SevenNet-l3i5+D3(BJ) (machine-learned potential) predicts that hexagonal Cu₂InGaO₄ (copper indium gallium oxide) (P-6m2) (+0.75% uniaxial strain along [0001]) has an E_strained − E_unstrained of 0.707 meV atom⁻¹ and an axial stress under uniaxial loading (tensile positive) of 2.435 GPa.
PBE+D3(BJ) gives trigonal HfTiPtSe₆ (hafnium titanium platinum selenide) (P3m1) a unit-cell edge length a of 3.659 angstrom, a c-axis lattice parameter of 16.97 angstrom, a volumetric mass density of 7.555 g/cm³ and an average nearest-neighbor distance of 2.578 angstrom.
DFT (r2SCAN) gives tetragonal cesium superoxide (-2% biaxial strain in the (001) plane) an electronic density of states near the Fermi level (within about 0.2 eV) of 2.275 states/eV per atom, an avg. Fermi velocity v_F of 0.966 10⁵ m/s, an E_strained − E_unstrained of 3.704 meV atom⁻¹ and a mean in-plane normal stress in the tension-positive convention of -1.344 GPa.
SevenNet-l3i5 (machine-learned potential) gives monoclinic SnGe₄C (C2) a frequency of the lowest Γ-point optical mode (negative values denote imaginary frequencies) of 35.15 cm⁻¹.
DFT-PBEsol gives rhombohedral Si₅C₃Ge₂ (R3m) a mean atomic volume of 13.5 Å³ per atom.
DFT-PBEsol gives YScO3 (Pnma) (remark: doubtful: it includes the strain energy of another functional's geometry) a structural energy difference relative to the P3m1 form of -87.81 meV atom⁻¹.
MACE-MPA-0 (machine-learned potential) gives rhombohedral Mg₃GaAlO₆ (magnesium gallium aluminum oxide) (R3m) (+0.5% uniaxial strain along [0001]) an E_strained − E_unstrained of 0.187 meV atom⁻¹ and an axial stress under uniaxial loading (tensile positive) of 1.065 GPa.
EAM (force field) gives hexagonal Co₂AgAl intermetallic (P-6m2) (remark: without LO-TO splitting) a highest optical phonon frequency at Γ of 299 cm⁻¹.
DFT-PBE predicts that 4H-silicon carbide (+1.2% biaxial strain in the (0001) plane) has a total (electronic + ionic) dielectric constant of 10.6. In the lab, unstrained SiC (4H, P63mc) shows a static permittivity of 10.2.
WC gives a sheet of Zr4SSe7 (+1.5% biaxial strain in its plane) a conduction band minimum below the vacuum level of 5.18 eV.
DFT-PBE predicts that hexagonal Mo₂CoNiP₂ (molybdenum cobalt nickel phosphide) (P-62m) (at 1.5 GPa) has a (V − V_0)/V_0 of -0.600 %.
SevenNet-l3i5 (machine-learned potential) predicts that orthorhombic Pb₃ZrHf₂O₉ (lead zirconium hafnium oxide) (Pmm2) has a mean atomic volume of 14.7 Å³ per atom.